Simulation summary

compound & system & method & remark & aluminum 2p3/2 core-electron binding energy shift (ΔCEBE) from the same level in the substrate [eV] & Al 2p3/2 initial-state shift vs. the substrate line [eV] & ΔBE_final(Al 2p3/2) vs. substrate peak [eV] \\
\hline
α-Al$_2$O$_3$ with a hydroxylated (0001) facet carrying terminal OH at 5.1 nm⁻² and bridged OH at 5.1 nm⁻² & surface Al atom (bonded to 5 O; 1.6 Å below the adsorbate-free surface's top heavy atom) beside reacted BCl3 (split into BCl2 (on O) and Cl (on Al)), coverage 0.73 × 10¹⁴ cm⁻² & r²SCAN ΔSCF on r²SCAN+rVV10 geometries & its lab check passed, but had no case like this; other products may be lower & 0.55 & 0.22 & 0.33 \\